First-principles data

PBEsol gives mercury selenogallate (P-42m, No. 111) (remark: without LO-TO splitting) a highest optical phonon frequency at Γ of 260 cm-1.
PET-OMAD-S (machine-learned potential) predicts that ordered Sc0.25Ga0.25Al0.5N (Cmmm, No. 65) (+1.5% uniaxial strain along [100], other dimensions held) (remark: without LO-TO splitting) has a highest optical phonon frequency at Γ of 721 cm-1.